| Compound | Symmetry | System | Theory | Remark | γ_us (normal relaxation only) [mJ/m²] |
|---|---|---|---|---|---|
| Co1 Sn1 | #191 | 1/3[11-20](0001) slip, d = 2.10 Å between the atomic planes on either side of the cut | PBEsol on r2SCAN geometries | not checked against measurements | 1274 |